Within DFT (LDA), D022 VNi3 is found to have a N(E) within ~0.2 eV of EF of 0.638 states/eV per atom and an average Fermi velocity of 2.829 10⁵ m/s.

PtNi3GeSi3 (Pm) ((010) biaxial strain, ε = +1.2%) was studied in DFT-PBEsol, where its N(E) within ~0.2 eV of EF equals 0.334 states/eV per atom, its E_strained − E_unstrained equals 2.329 meV per atom and its mean biaxial stress (tension positive) equals 1.997 GPa.

CoAgCu3 (Imm2) (-1.5% uniaxial deformation along [010]) was studied in DFT-PBE, where its N(E) within ~0.2 eV of EF equals 0.907 states/eV per atom, its spin polarization around the Fermi energy equals -65.41 %, its maximum atom-resolved spin moment equals 1.616 μB, its E_strained − E_unstrained equals 0.301 meV per atom and its longitudinal stress in uniaxial tension (+) or compression (−) equals -0.483 GPa.

Pt5PdGe2Si (Amm2) was studied in DFT (r2SCAN), where its N(E) within ~0.2 eV of EF equals 0.213 states/eV per atom.

Nd2O2Se (P-3m1) ((0001) biaxial strain, ε = +1%) was studied in DFT-PBE, where its N(E) within ~0.2 eV of EF equals 2.281 states/eV per atom, its spin polarization around the Fermi energy equals 100 %, its maximum atom-resolved spin moment equals 2.869 μB and its mean biaxial stress (tension positive) equals 1.607 GPa.

HfMoN2 (P-3m1) was studied in r2SCAN+rVV10 (remark: doubtful), where its N(E) within ~0.2 eV of EF equals 0.244 states/eV per atom.

ZrVW (Imma) was studied in revPBE, where its N(E) within ~0.2 eV of EF equals 1.205 states/eV per atom.

Ga2B3N4P (R3m) was studied in DFT (LDA), where its N(E) within ~0.2 eV of EF equals 0.146 states/eV per atom.

A sheet of Au2Te2Se was studied in DFT-PBE (remark: doubtful), where its N(E) within ~0.2 eV of EF equals 0.575 states/eV per atom.

Within DFT-PBEsol, CaSbO3 (Pm-3m) is found to have a N(E) within ~0.2 eV of EF of 0.139 states/eV per atom.

Within DFT-PBEsol, RuPdNiSi6 (I4mm) is found to have a N(E) within ~0.2 eV of EF of 0.299 states/eV per atom.

Within DFT (r2SCAN), FeCuB8 (C2/m) is found to have a N(E) within ~0.2 eV of EF of 0.190 states/eV per atom.

AlBAsSb (R3m) was studied in DFT-PBE, where its N(E) within ~0.2 eV of EF equals 0.194 states/eV per atom and its average Fermi velocity equals 3.904 10⁵ m/s.

A sheet of HfTe2 was studied in revPBE, where its N(E) within ~0.2 eV of EF equals 0.286 states/eV per atom.

1T-PtTe2 ((10-10) biaxial strain, ε = -1.5%) was studied in DFT-PBEsol, where its N(E) within ~0.2 eV of EF equals 0.394 states/eV per atom, its average Fermi velocity equals 5.707 10⁵ m/s, its E_strained − E_unstrained equals 4.040 meV per atom and its mean biaxial stress (tension positive) equals -1.809 GPa.

Within DFT-PBE, CrWN2 (P-6m2) is found to have a N(E) within ~0.2 eV of EF of 0.786 states/eV per atom, an average Fermi velocity of 3.176 10⁵ m/s, a spin polarization around the Fermi energy of 25.04 % and a maximum atom-resolved spin moment of 0.664 μB.

ordered Ta0.5Nb0.5C (P-6m2) (strained +3% in shear between [11-20] and [1-100]) was studied in DFT (r2SCAN), where its N(E) within ~0.2 eV of EF equals 0.765 states/eV per atom and its average Fermi velocity equals 3.541 10⁵ m/s.

RuPtPdNi (Pmmm) was studied in DFT-PBEsol, where its N(E) within ~0.2 eV of EF equals 1.510 states/eV per atom.

WC-type HfN was studied in PW91, where its N(E) within ~0.2 eV of EF equals 0.787 states/eV per atom and its average Fermi velocity equals 3.351 10⁵ m/s.

Within DFT (r2SCAN), MoSi2-type Hf2Cu is found to have a N(E) within ~0.2 eV of EF of 0.454 states/eV per atom and an average Fermi velocity of 3.890 10⁵ m/s.

Within PBE+D3, In2NP (P3m1) (+0.8% uniaxial deformation along [1-100]) is found to have a N(E) within ~0.2 eV of EF of 0.124 states/eV per atom, an E_strained − E_unstrained of 0.301 meV per atom and a longitudinal stress in uniaxial tension (+) or compression (−) of 0.629 GPa.

WAlN2 (P3m1) ((0001) biaxial strain, ε = +3%) was studied in DFT-PBE, where its N(E) within ~0.2 eV of EF equals 0.732 states/eV per atom, its average Fermi velocity equals 2.253 10⁵ m/s, its E_strained − E_unstrained equals 25.17 meV per atom and its mean biaxial stress (tension positive) equals 11.66 GPa.

half-Heusler LuPtBi (F-43m) was studied in RPBE+U, where its N(E) within ~0.2 eV of EF equals 0.088 states/eV per atom.

alpha-Ti (P63/mmc) (+0.5% uniaxial strain along [1-100]) was studied in DFT (LDA), where its N(E) within ~0.2 eV of EF equals 1.051 states/eV per atom, its E_strained − E_unstrained equals 0.121 meV per atom and its longitudinal stress in uniaxial tension (+) or compression (−) equals 0.442 GPa.